At the rev-vdW-DF2 level, WMoS3Se in P3m1, #156 (+1.6% (0001) biaxial strain) shows a strain energy of 7.943 meV per atom and a mean in-plane normal stress in the tension-positive convention of 4.143 GPa.